* amorphous InGaZnO4 of low density (5.53 g/cm³), O atom (bonded to 1 In and 2 Zn; 3.62 Å from the defect) at interstitial H (charge +1; as a hydroxyl; nearest metals Zn at 2.4 Å, Zn at 2.5 Å, Zn at 2.7 Å, In at 3.1 Å and Ga at 3.4 Å): HSE06 on r2SCAN geometries (remark: such values missed their lab check; a learned potential made the glass; includes a lasting rearrangement of the glass) ¹⁷O quadrupolar coupling constant C_Q 5.70 MHz